DFT results

Q: What does GGA-PBEsol give for IrCo3 in Immm, no. 71?
A: The electronic density of states near the Fermi level (within about 0.2 eV) is 1.529 states/eV per atom, the average band velocity magnitude at EF is 2.338 10⁵ m/s, the spin polarisation near the Fermi level is -59.38 % and the maximum atom-resolved spin moment is 1.786 μB.

Task: estimate the LDA result for Rb2SeI6 in Fm-3m.
Answer: CBM effective mass 0.25 m0